Calculated properties

According to r2SCAN+rVV10, a wurtzite Al0.67Sc0.33N (0001) film sandwiched between short-circuited MoO2-terminated SrMoO3(001) electrodes (8 cation planes thick, ordered alloy with zigzag chains of the rarer cation, cubic perovskite SrMoO3 strained to fit the film, single domain, polarity named as it started, at the interface that the polarization points toward) (remark: not checked against measurements; the film didn't stay uniform, so its phase and any polarization are only the starting ones; an electrode reconstructed; an interface reacted) has an interfacial separation (outermost film cations to first electrode plane) of 1.94 angstrom, a buckling of the interfacial electrode plane of 0.32 angstrom, a Bader charge summed over the near half of the electrode, per interface area of -4.26 e/nm², an avg. Bader charge, outermost film N of -2.19 e and a maximum N–cation rumpling at the film's termination (positive for N outward) of -0.21 angstrom.
At the PBEsol on HSE06 geometries level, the model's 2 Ge atoms bonded to two Ge, one H and one O in the Ge in a stack of HfO2/Ge(001) (remark: atoms' shifts narrowly missed their lab check; one small model of the interface) shows a site-averaged Ge 2p XPS binding energy shift from the mean peak position inside the Ge (initial-state approximation) of 0.17 eV, a lowest initial-state shift ΔEB of the Ge 2p level relative to its mean in the interior of the germanium of 0.05 eV and a highest initial-state germanium 2p binding energy minus the corresponding mean inside the Ge of 0.28 eV.
According to rev-vdW-DF2, an ordered monolayer of the carboxylic acid C12H24O2 (R-COOH → RCOO* + H*, R = undecyl, H* on a surface anion) on clean monoclinic WO3(001) (areal density 1.84 nm⁻², 1-molecule supercell) (remark: not checked against measurements; protons moved, so the layer isn't quite the equation's product) has a grafting energy per molecule from the vapour onto the ungrafted surface (favourable when negative) of -2.01 eV and a reaction energy per unit area relative to the uncoated surface and gas-phase molecules (negative = favorable) of -3.7 eV/nm².
At the r2SCAN+rVV10 with PBEsol's Born charges and ε∞ level, perovskite PrScO3 (stress-free, space group Pnma, pseudocubic axes a ≤ b ≤ c, single domain at 0 K and fixed strain) shows a static dielectric constant along a of 23.8, a zero-frequency dielectric constant for E ∥ b of 24.2 and a static relative permittivity along the c axis of 24.2.
At the ωB97M-V//ωB97X-D3(BJ) level, the reactant complex of the gas-phase protolysis HfF4 + N2H4 → Hf(NH2NH)F3 + HF (singlet) (remark: not checked against measurements) shows an enthalpy change from the free reactants at 298 K of -106.5 kJ/mol.
At the r2SCAN+rVV10 level, the reaction [C2H3O2]* + Hf(NEtMe)4 → NEtMe* + [C2H3O2]Hf(NEtMe)3* (Hf(NEtMe)4 = tetrakis(ethylmethylamido)hafnium) at a full inhibitor layer of acetic acid (bound by AcOH → C2H3O2* + ½ H2; 6.7 per nm²), less one molecule per cell, on clean Cu(111) (surface cell area 1.48 nm²) (remark: not checked against measurements; a product has no bond to the surface, and might desorb) shows an adsorbed-product state energy with respect to the isolated reactants of -1.18 eV.
According to r2SCAN+rVV10 with HSE06 band edges, Hf_Mo in 2H-molybdenum(IV) telluride (remark: spin-orbit coupling matters here, and is left out; less sure for a partly filled d or f shell) has a transition level ε(0/−1) measured from the VBM of 0.41 eV, a transition level ε(0/−1) measured down from the CBM of 0.78 eV, a transition level ε(−1/−2) measured from the VBM of 0.70 eV and a transition level ε(−1/−2) measured down from the CBM of 0.49 eV.
According to transition-state theory on optB88-vdW//r2SCAN+rVV10, the reaction Hf(NMe2)4 → C8H23HfN4* + H* (by C-H scission; Hf(NMe2)4 = tetrakis(dimethylamido)hafnium) at a full inhibitor layer of 1,2,4-triazole (bound by triazole → C2H3N3*; 3.8 per nm²) on clean Ru(0001) (lateral cell area 1.57 nm², under 10 Pa of gas) (remark: not checked against measurements; assumes that the H is carried off; with estimated vibrations) has a log10 of the site-normalized net reaction rate in s⁻¹ at 150 °C, with competing channels neglected of -0.6, a log10 of the site-normalized net reaction rate in s⁻¹ at 250 °C, with competing channels neglected of -1.8 and a log10 of the site-normalized net reaction rate in s⁻¹ at 350 °C, with competing channels neglected of -2.6.